First-principles data

r²SCAN gives Ba6CdNb2O18Sn3 (I4mm) a shear elastic modulus of 85 GPa and a Young modulus of 213 GPa.
r²SCAN predicts that B8Co2LiLu (Amm2) has a shear elastic modulus of 175.4 GPa.
r²SCAN+rVV10 gives NaNiTe (P4/nmm) a shear elastic modulus of 24.1 GPa and a Young modulus of 61.2 GPa.
r²SCAN predicts that YbAg2 (Imma) has a shear elastic modulus of 20 GPa and a Young modulus of 54 GPa.
r²SCAN predicts that dolomite calcium magnesium carbonate (R-3) has a shear elastic modulus of 48 GPa and a Young modulus of 123 GPa. When it is measured, the shear modulus is 45 GPa (dolomite, isotropic polycrystal average) and the Young's modulus is 116.6 GPa (dolomite).
r²SCAN+rVV10 gives KIO3 (Pc) a shear elastic modulus of 15.1 GPa and a Young modulus of 39.1 GPa.
r²SCAN+rVV10 predicts that rubidium azide (RbN3) (Immm) has a shear elastic modulus of 4.6 GPa and a Young modulus of 12.7 GPa.
r²SCAN gives orthorhombic lanthanum scandate (Pnma) a shear elastic modulus of 86 GPa and a Young modulus of 221 GPa.
r²SCAN predicts that ScF3 (Pnma) has a shear elastic modulus of 56 GPa.
r²SCAN predicts that As2Cu2LiY (P-3m1) has a shear elastic modulus of 51 GPa and a Young modulus of 127 GPa.
r²SCAN predicts that NaBi2InO6 (R3) has a shear elastic modulus of 49 GPa and a Young modulus of 127 GPa.
r²SCAN predicts that Tl2O3 (Pbcn) has a shear elastic modulus of 39 GPa and a Young modulus of 107 GPa.